{"compound": "NpOSe", "space_group": "P4/nmm", "system": "P substituting for Se, 1 in 8", "method": "DFT-PBEsol", "remark": "doubtful", "density of states within about 0.4 eV of the Fermi energy [states/eV per atom]": 1.708, "spin polarization P close to the Fermi level [%]": 95.22}
{"compound": "TaWMo2Ge4Si4", "space_group": "Imm2, No. 44", "method": "BLYP", "density of states within about 0.4 eV of the Fermi energy [states/eV per atom]": 0.282}
{"compound": "Cs4KRb3Cd8Sb4As4", "space_group": "P1, No. 1", "method": "DFT-PBEsol", "theoretical E_g [eV]": 0.0}
{"compound": "MgCu2SiSe4", "space_group": "Pmn21", "system": "W substituting for Si, 12.5% W", "method": "DFT (LDA)", "net spin magnetisation per cell [μ_B]": 2, "maximum spin magnetic moment on a single atom [μ_B]": 1.409}
{"compound": "ScHfN2", "space_group": "P4/mmm, No. 123", "system": "(110) face, 11.2 Å film", "method": "r2SCAN+D3(BJ)+SOC", "density of states within about 0.2 eV of the Fermi energy [states/eV per atom]": 0.266}
{"compound": "NaPSe3", "space_group": "C2/m, No. 12", "system": "(010) face, 15.3 Å film", "method": "hybrid DFT (HSE06)", "ionisation energy [eV]": 5.1}
{"compound": "Cd2TaNbO7", "space_group": "Cm", "method": "r2SCAN-L", "remark": "doubtful", "m_h* (harmonic average over directions) [mₑ]": 1.835}
{"compound": "GdBiO4", "space_group": "C2/c", "system": "Sb substituting for Bi, 1 in 4", "method": "DFT-PBEsol", "net spin magnetisation per cell [μ_B]": 28, "maximum spin magnetic moment on a single atom [μ_B]": 6.862}
{"compound": "Cu8P", "space_group": "I4/mmm, No. 139", "system": "(100) face, 11.3 Å film", "method": "DFT (r2SCAN)", "surface energy σ [J/m^2]": 1.6}
{"compound": "BiSbSeTe2", "space_group": "R-3m, No. 166", "method": "rVV10", "E_f [eV per atom]": -0.2}
{"compound": "ZrNiBi", "space_group": "F-43m", "system": "(110) surface, 4.4 Å film", "method": "DFT (r2SCAN)", "workfunction [eV]": 4.0}
{"compound": "SnPSe3", "space_group": "P21/c, No. 14", "system": "Ga substitutional on Sn (Ga_{Sn}), 1 in 8", "method": "DFT-PBEsol", "substitutional energy [eV]": 0.9}
{"compound": "Sc6Pd2GaSn3", "space_group": "I4mm", "method": "r2SCAN+D3(BJ)", "volume [Å3/atom]": 20}
{"compound": "Zr3Ni4Si4", "space_group": "Immm, No. 71", "system": "neutral missing Zr atom (V_{Zr}) (12-fold site), 33-atom cell, from the pure elements", "method": "hybrid DFT (HSE06)", "remark": "doubtful: it includes the strain energy of another functional's geometry", "defect formation energy [eV]": 4.8}
{"compound": "Ba4Ru4AsP3F4", "space_group": "I4mm, No. 107", "method": "PET-MAD-S 1.6 (machine-learned potential)", "Voigt–Reuss–Hill shear modulus [GPa]": 40.88, "isotropic Young's modulus in the Voigt–Reuss–Hill (VRH) scheme [GPa]": 103.0, "Γ-point frequency of the computational cell's topmost phonon branch [1/cm]": 366.3, "mixing energy relative to BaRuPF and BaRuAsF in the P4/nmm structure [meV atom⁻¹]": -1.972, "ν (Hill average)": 0.260, "polycrystalline longitudinal sound velocity [km s⁻¹]": 4.483}
{"compound": "W2TiMoSe8", "space_group": "Cm, No. 8", "system": "Zr substitutional on W (Zr_{W}) (site 2 of 2), 1 in 4", "method": "r2SCAN+D3(BJ)-ATM", "remark": "doubtful: the cell may not be fully relaxed", "density of states within about 0.4 eV of the Fermi energy [states/eV per atom]": 0.525}
{"compound": "Cs2SbOF5", "space_group": "I4mm, No. 107", "system": "(100) face, 12.6 Å film", "method": "HISS", "theoretical smallest valence-to-conduction band gap at the same k-point [eV]": 5.977}
{"compound": "NaSO2Br", "space_group": "P21/m, No. 11", "method": "DFT (r2SCAN)", "remark": "doubtful: it relaxed to a cell whose proportions differ from the given one's by over 8%", "minimum optical phonon frequency ω_min at the Γ point (imaginary modes negative) [1/cm]": 44.15}
{"compound": "RhCo", "system": "(110) slab, about 9 Å thick ({100} on the underlying cubic axes), with Al for the outermost Co", "method": "DFT-PBEsol", "density of states within about 0.2 eV of the Fermi energy [states/eV per atom]": 1.390, "spin polarization P close to the Fermi level [%]": -22.22, "maximum spin magnetic moment on a single atom [μ_B]": 1.755}
{"compound": "MgLaCu2Al", "space_group": "I-4m2, No. 119", "system": "(100) face, 4.1 Å film", "method": "DFT-PBEsol", "workfunction [eV]": 3.2}
{"compound": "Ni4In2Sn5Bi", "space_group": "P-42m, No. 111", "method": "DFT-PBEsol", "theoretical E_g [eV]": 0.0}
{"compound": "Ir3Cu2", "space_group": "R-3m, No. 166", "method": "BEEF-vdW", "density of states within about 0.4 eV of the Fermi energy [states/eV per atom]": 0.895}
{"compound": "CoOsF6", "space_group": "R-3", "method": "CHGNet 0.3.0 (machine-learned potential)", "compression modulus [GPa]": 28}
{"compound": "wurtzite-stannite Cu2ZnSiS4", "system": "Ni substitutional on Cu (Ni_{Cu}), 1 in 8", "method": "DFT (r2SCAN)", "net spin magnetisation per cell [μ_B]": 1, "maximum spin magnetic moment on a single atom [μ_B]": 0.853}
{"compound": "Pt2ZnGe2", "space_group": "P-3m1, No. 164", "system": "(10-10) face, 11.2 Å film", "method": "HISS", "remark": "doubtful", "density of states within about 0.2 eV of the Fermi energy [states/eV per atom]": 0.296}
{"compound": "Ge2BiGaTe5", "space_group": "R3m, No. 160", "system": "neutral missing Bi atom (V_{Bi}), 36-atom cell, from the pure elements", "method": "vdW-DF", "remark": "doubtful: it includes the strain energy of another functional's geometry", "defect formation energy [eV]": 0.7}
{"compound": "CuAsSe2", "space_group": "Pnma, No. 62", "system": "Mn substitutional on Cu (Mn_{Cu}), 6.25% Mn", "method": "B3PW91", "net spin magnetisation per cell [μ_B]": 4, "maximum spin magnetic moment on a single atom [μ_B]": 4.358}
{"compound": "Li2SrAsH", "space_group": "Cmcm, No. 63", "system": "(100) face, 6.3 Å film", "method": "HISS", "E_vac − E_CBM [eV]": 2.2}
{"compound": "Y2Ag2ZrTiS8", "space_group": "C2/m", "method": "vdW-DF", "remark": "doubtful: it includes the strain energy of another functional's geometry", "E_f [eV per atom]": -1.6}
{"compound": "HfTa4Si3", "space_group": "I4/mcm, No. 140", "method": "r2SCAN+SOC", "remark": "doubtful: it includes the strain energy of another functional's geometry", "E_f [eV per atom]": -0.6}
{"compound": "SrSnO3", "space_group": "Imma, No. 74", "system": "Si substitutional on O (Si_{O}) (3-fold site), 1 in 18", "method": "DFT-PBEsol", "substitutional energy [eV]": 7.4}
{"compound": "Sn2Ge3Si7", "space_group": "Pm", "system": "neutral Si vacancy (site 1 of 7), 24-atom cell, from the pure elements", "method": "hybrid DFT (HSE06)", "remark": "doubtful: it includes the strain energy of another functional's geometry", "defect formation energy [eV]": 2.5}